Calculated properties

Calculations on the reaction Hf(NMe2)3* + F* → Hf vacancy + HfF(NMe2)3(g) at a top Hf atom (originally bonded to 6 F) on amorphous HfOF2 (1.39 nm² cell) with rev-vdW-DF2//r2SCAN+rVV10 (remark: not checked against measurements; one site of one small amorphous model) yield an energy to desorb the etch product of 2.75 eV.